{"compound": "orthorhombic lanthanum gallium oxide (LaGaO3)", "space_group": "Imma", "method": "r2SCAN", "density [g/cm³]": 7.23, "cohesive energy [eV/atom]": 6.02, "measured": "LaGaO3 (perovskite, Pnma): density 7.208 g/cm³ (from unit-cell volume)"}